Calculated properties

## Ag3PTe4 (Pmn21)
r2SCAN + SOC results
remark: The undoped crystal's own electrons and holes change the coefficient by 10 μV/K or more up to 10¹⁸ per cm³ at 300 K, up to 10¹⁹ at 600 K and up to 10²⁰ at 900 K, and the second set's often at heavier doping and lower temperature too. Those values hang on the gap, and on giving electrons and holes the same relaxation time. r2SCAN usually makes a gap too narrow. HSE06 gives these bands a gap of 0.52 eV
S$_{c}$ (undoped, 300 K): -182 μV K⁻¹
S$_{c}$ (undoped, 600 K): -109 μV K⁻¹
S$_{c}$ (undoped, 900 K): -68 μV K⁻¹

## spinel MgRh$_{2}$O$_{4}$
r2SCAN + SOC results
remark: The undoped crystal's own electrons and holes change the coefficient by 10 μV/K or more up to 10¹⁸ per cm³ at 900 K, and the second set's often at heavier doping and lower temperature too. Those values hang on the gap, and on giving electrons and holes the same relaxation time. r2SCAN usually makes a gap too narrow. HSE06 gives these bands a gap of 3.12 eV; The holes are so heavy that they may hop rather than move in bands, which the calculation assumes
S (undoped, 900 K): -872 μV K⁻¹